First-principles data

compound	case	functional	remark	lower limit of log10 of the uptake rate on H-covered Co over that on SiO2 (150 °C)	lower limit of log10 of the uptake rate on H-covered Co over that on SiO2 (250 °C)	lower limit of log10 of the uptake rate on H-covered Co over that on SiO2 (350 °C)	upper limit of log10 of the uptake rate on H-covered Co over that on SiO2 (150 °C)	upper limit of log10 of the uptake rate on H-covered Co over that on SiO2 (250 °C)	upper limit of log10 of the uptake rate on H-covered Co over that on SiO2 (350 °C)
Co(0001), with a full layer of H in fcc hollows versus amorphous SiO2 with 4.1 OH per nm²	initial uptake of Mo(CO)6 with no inhibitor, precursor at 10 Pa	transition-state theory on rev-vdW-DF2//r2SCAN+rVV10 (no better than guessing on published processes)	this method missed its lab check on sticking probabilities; first steps on ideal surfaces, not a film's selectivity; one patch of a glass that a learned potential made; the limits are for a further step that takes 1 s or no time; the slab has a lower form; this approach missed its lab check on selectivity	-9.1	-9.9	-10.5	-5.4	-4.4	-3.7